DFT results

HSE06 predicts that neutral Snᵢ in SnPb₂S₂Se (space group P1, triclinic) (periodic cell with 36 atoms) has a largest host-atom relaxation distance of 0.871 Å.

r2SCAN predicts that neutral Asᵢ in Ni₃PdTiZrHfAs₄ (space group P1, triclinic) (periodic cell with 33 atoms) has a largest host-atom relaxation distance of 0.518 Å.

r2SCAN predicts that neutral Liᵢ in TiMgLi₂O₄ (space group I4̄m2, tetragonal) (periodic cell with 40 atoms) has a largest host-atom relaxation distance of 0.629 Å.

r2SCAN gives neutral Hᵢ in GaInF₆ (space group P3̄1c, trigonal) (periodic cell with 48 atoms) a largest host-atom relaxation distance of 0.314 Å.

r2SCAN predicts that neutral Hᵢ in Ti₃Zr₅N₈ (space group P2/m, monoclinic) (periodic cell with 32 atoms) has a largest host-atom relaxation distance of 0.139 Å.

PBEsol predicts that neutral Oᵢ in Co₃Fe (space group I4/mmm, tetragonal) (periodic cell with 32 atoms) has a largest host-atom relaxation distance of 0.128 Å.

r2SCAN predicts that neutral V_Ga (site 3 of 3) in AlGa₃Y₄ (space group Pmm2, orthorhombic) (periodic cell with 32 atoms) has a largest host-atom relaxation distance of 0.054 Å.

r2SCAN predicts that neutral Niᵢ in NiHf₆Se₂ (space group P31m, trigonal) (periodic cell with 27 atoms) has a largest host-atom relaxation distance of 0.407 Å.

r2SCAN predicts that neutral Cᵢ in AgYMg₂ (space group F4̄3m, cubic) (periodic cell with 32 atoms) has a largest host-atom relaxation distance of 0.401 Å.

r2SCAN predicts that neutral Y_Sc (site 5 of 6) in GaSc₆YN₈ (space group Pmm2, orthorhombic) (periodic cell with 32 atoms) (remark: doubtful: the cells may differ in a second way, such as a distortion that only some of them made, so their differences needn't come from the stated change) has a largest host-atom relaxation distance of 0.371 Å.

r2SCAN predicts that neutral Feᵢ in FeSb₄ (space group C222₁, orthorhombic) (periodic cell with 30 atoms) has a largest host-atom relaxation distance of 0.244 Å.

r2SCAN gives a neutral Ti-on-Hf antisite in Hf2Ti4In2C (space group I4/mmm) (36-atom cell) a largest host-atom relaxation distance of 0.065 Å.

r2SCAN predicts that neutral Nᵢ in AlWN₂ (space group P3m1, trigonal) (periodic cell with 32 atoms) has a largest host-atom relaxation distance of 0.881 Å.

r2SCAN predicts that a neutral Co vacancy (site 2 of 4) in Zr3Co8Ni (space group Cm) (36-atom cell) has a largest host-atom relaxation distance of 0.058 Å.

r2SCAN gives neutral Zn_Fe (site 2 of 3) in Al₄ZnFe₃ (space group P4/mmm, tetragonal) (periodic cell with 32 atoms) (remark: doubtful) a largest host-atom relaxation distance of 0.090 Å.

PBEsol gives neutral Liᵢ in RuPbTeO₆ (space group P312, trigonal) (periodic cell with 27 atoms) a largest host-atom relaxation distance of 0.159 Å.

r2SCAN gives a neutral Hf-on-Ni antisite in Hf4NiAl (space group I422) (24-atom cell) a largest host-atom relaxation distance of 0.153 Å.

rVV10 predicts that a neutral H interstitial in Ge5Te6 (space group C2/m) (33-atom cell) has a largest host-atom relaxation distance of 0.573 Å.

r2SCAN gives neutral Oᵢ in CuSrTeO₆ (space group P312, trigonal) (periodic cell with 27 atoms) a largest host-atom relaxation distance of 1.244 Å.

r2SCAN gives a neutral Ca interstitial in CaLa2Pd2 (space group P4/mbm) (30-atom cell) a largest host-atom relaxation distance of 3.257 Å.

HSE06 predicts that neutral V_S (site 3 of 3) in GaCoLa₃S₇ (space group P6₃, hexagonal) (periodic cell with 24 atoms) has a largest host-atom relaxation distance of 0.511 Å.

r2SCAN gives neutral Fᵢ in NiScF₅ (space group C2/c, monoclinic) (periodic cell with 28 atoms) (remark: not the ground state) a largest host-atom relaxation distance of 1.197 Å.

r2SCAN predicts that neutral Alᵢ in Al₂Cu₃CoHf₂ (space group P3m1, trigonal) (periodic cell with 32 atoms) has a largest host-atom relaxation distance of 1.758 Å.

r2SCAN predicts that a neutral Hg interstitial in CdHg4Zn3Te8 (space group Cmm2) (32-atom cell) has a largest host-atom relaxation distance of 0.322 Å.

rVV10 predicts that neutral Cuᵢ in CuN₃C₃H₄Cl (space group P1̄, triclinic) (periodic cell with 24 atoms) has a largest host-atom relaxation distance of 0.930 Å.

r2SCAN gives neutral Fᵢ in Ca₂AsI (space group R3̄m, rhombohedral) (periodic cell with 28 atoms) a largest host-atom relaxation distance of 0.554 Å.

HSE06 gives neutral Oᵢ in FeAgS₂O₈ (space group C2/m, monoclinic) (periodic cell with 36 atoms) (remark: not the ground state) a largest host-atom relaxation distance of 0.870 Å.

r2SCAN predicts that neutral Inᵢ in In₃Pt₂RhLa₃ (space group P31m, trigonal) (periodic cell with 27 atoms) (remark: doubtful: a label or description may not fit the structure that was computed) has a largest host-atom relaxation distance of 2.556 Å.

r2SCAN gives a neutral N interstitial in HfPdZn4 (space group P6/mmm) (36-atom cell) a largest host-atom relaxation distance of 0.272 Å.

r2SCAN gives neutral Gaᵢ in GaIn₃As₃Sb (space group P1, triclinic) (periodic cell with 32 atoms) (remark: doubtful: the result may have an error that comes from the set-up or the analysis) a largest host-atom relaxation distance of 2.663 Å.

HSE06 gives neutral Sᵢ in Zn₂Hg₂S₃Se (space group Cm, monoclinic) (periodic cell with 32 atoms) a largest host-atom relaxation distance of 1.091 Å.

r2SCAN predicts that neutral Nᵢ in Al₄Ti₈C₃N (space group P2/m, monoclinic) (periodic cell with 32 atoms) has a largest host-atom relaxation distance of 0.176 Å.